DFT results

We ran DFT (r2SCAN) on the SiGe(110)/Al interface and found that its energy per unit interface area is 0.972 J m⁻².
When a cubic CuI(110)/orthorhombic RuP$_2$(101) stack, coincidence cell 2 is calculated with r2SCAN+rVV10, the separation work is 0.921 J m⁻², the d$_{min}$ (film–substrate) is 2.22 Å and the interface dipole (ID) is -0.352 eV.